Calculated properties

diamond cubic Si in Fd-3m, Fe on Si's site, charge 0, spin 2, about Cs symmetry, nucleus: Si with 3 Si at 2.33 to 2.37 Å and 1 Fe at 2.39 Å, 2.39 Å from the atom with the most spin, mean of 2 alike by PBEsol on HSE06 geometries (remark: not a gapped ground state in this method; the isotropic part lacks core polarization) → isotropic ²⁹Si hyperfine coupling a -1.32 MHz, axial ²⁹Si hyperfine coupling b (A∥ = a + 2b) -2.72 MHz
β-Si3N4 in P63/m, interstitial Pt, charge +1, spin 1/2, about Ci symmetry, nucleus: Si with 4 N at 1.71 to 1.77 Å, 2.8 Å from the atom with the most spin, mean of 2 alike by DFT-HSE06 (remark: the isotropic part lacks core polarization) → isotropic ²⁹Si hyperfine coupling a 4.29 MHz, axial ²⁹Si hyperfine coupling b (A∥ = a + 2b) -0.50 MHz
α-quartz SiO2 in P3221, C on Si's site next to Sn on Si's site, charge +1, spin 1/2, about C1 symmetry, nucleus: Si with 4 O at 1.61 to 1.62 Å, 4.16 Å from the atom with the most spin by r2SCAN on HSE06 geometries (remark: the isotropic part lacks core polarization) → isotropic ²⁹Si hyperfine coupling a -0.99 MHz, axial ²⁹Si hyperfine coupling b (A∥ = a + 2b) -0.39 MHz
4H-SiC in P63mc, F on C's site next to a vacancy of Si, 4H polytype, charge +2, spin 3/2, on the hexagonal site of Si and the quasi-cubic site of C, about Cs symmetry, nucleus: Si with 4 C at 1.84 to 1.89 Å, 1.84 Å from the atom with the most spin by DFT-HSE06 (remark: a state with opposed spins is lower; not HSE06's ground state; the isotropic part lacks core polarization) → isotropic ²⁹Si hyperfine coupling a 11.8 MHz, axial ²⁹Si hyperfine coupling b (A∥ = a + 2b) 0.28 MHz